Calculated properties

monoclinic Sn2TiIn3O6 (space group C2/c) by vdW-DF2 (remark: doubtful: it includes the strain energy of another functional's geometry) => formation energy -1.4 eV/atom